Simulation summary

Task: estimate the r²SCAN result for YSbSe<sub>3</sub> (Pnma, No. 62).
Answer: density 5.55 g/cm³, energy above competing phases 69 meV/atom and cohesive energy 4.02 eV/atom

Q: What does r²SCAN give for LaNi<sub>12</sub>B<sub>6</sub> (Cmc2<sub>1</sub>, No. 36)?
A: The magnetic moment is 0.0 μB per atom.

Q: What does r²SCAN give for kesterite Ag2ZnGeS4 (I-4)?
A: The binding energy of a hydrogen-like donor is 31.7 meV, the orbital radius of a hydrogen-like donor is 24.6 Å and the static permittivity that screens a point charge is 9.2.

Q: What does r²SCAN give for the (111) surface plane of Zr<sub>2</sub>Cu<sub>2</sub>Al (Cmmm, No. 65)?
A: The surface energy is 1.6 J/m².

Task: estimate the r²SCAN result for V7Si (I4/mmm) (remark: 30% if the elements aren't told apart).
Answer: share of the equilibrium shape on its main form of face 16 %

Q: What does r²SCAN give for Zr<sub>4</sub>Si<sub>3</sub>Sb<sub>5</sub> (P-4m2, No. 115)?
A: The formation energy is -0.6 eV per atom.

Task: estimate the r²SCAN result for Gd<sub>2</sub>ZrO<sub>5</sub> (Pnma, No. 62) (remark: the magnetic order is undecided).
Answer: largest atomic moment 6.88 μB, magnetisation 0.00 T and lead of parallel spins over the best other order -2 meV per magnetic atom

Q: What does r²SCAN give for stillwellite-type BaBPO<sub>5</sub>?
A: The shear modulus is 47 GPa and the Young's modulus is 119 GPa.

Q: What does r2SCAN+U give for Ti<sub>7</sub>V<sub>16</sub>WO<sub>32</sub> (I-42m, No. 121)?
A: The magnetic moment is 0.0 μB per atom.

Task: estimate the r²SCAN result for CaNiSi (P4/nmm, No. 129).
Answer: mean energy of a set of vacancies 1.41 eV

Q: What does r²SCAN give for CaPd<sub>5</sub>As<sub>2</sub> (Immm, No. 71)?
A: The density is 8.57 g/cm³, the energy above competing phases is 33 meV/atom, the cohesive energy is 4.15 eV/atom and the states at Fermi level is 0.64 per eV per atom.

Q: What does band alignment (HSE06, as a correction to r2SCAN+rVV10) give for the (001) surface plane of SnS<sub>2</sub> (P4<sub>2</sub>/nmc, No. 137)?
A: The limiting barrier from rutile TiO2 by HSE06 is -1.55 eV, the barrier for holes from rutile TiO2 by HSE06 is -1.55 eV and the barrier for electrons from rutile TiO2 by HSE06 at the most stable face is 0.24 eV.